Calculated properties

[r2SCAN on HSE06 geometries] A-type lanthanum oxide, silicon-nitrogen pair (SiLa–NO), charge +3, spin 1/2, on the O site with 4 La at a mean 2.39 Å, about C1 symmetry, nucleus: La with 6 O at 2.30 to 2.71 Å and 1 N at 2.71 Å, 2.71 Å from the atom with the most spin (remark: the isotropic part lacks core polarization): isotropic ¹³⁹La hyperfine coupling a = -8.72 MHz, axial ¹³⁹La hyperfine coupling b (A∥ = a + 2b) = 2.90 MHz